DFT results

| compound | system | theory | remark | result |
|---|---|---|---|---|
| a-SiO2 with a surface OH coverage of 4.1 per nm² | MoOF4 adsorbed on a full inhibitor layer of (dimethylamino)trimethylsilane (bound by SiMe3(NMe2) + H* → SiC3H9* + C2H7N; 2.8 per nm²), less one molecule per cell,, 1.45 nm² periodic slab, gas held at 10 Pa | transition-state theory on rev-vdW-DF2//r2SCAN+rVV10 | not checked against measurements; one patch of a glass that a learned potential made; the slab has a lower form; with estimated vibrations | base-10 logarithm of the equilibrium fractional coverage of the intact adsorbate at 400 °C, without reactions -8.4 |
| a-Si3N4 with 4.3 NH2/nm² and 4.3 NH/nm² | dimethylbis(methylcyclopentadienyl)hafnium adsorbed on a full inhibitor layer of acetic acid (bound by AcOH + NH2* → C2H3O2* + NH3; 4.3 per nm²), 1.16 nm² periodic slab, gas held at 10 Pa | transition-state theory on optB88-vdW//r2SCAN+rVV10 | not checked against measurements; one patch of a glass that a learned potential made; the slab has a lower form; with estimated vibrations | base-10 logarithm of the equilibrium fractional coverage of the intact adsorbate at 250 °C, without reactions -3.7 |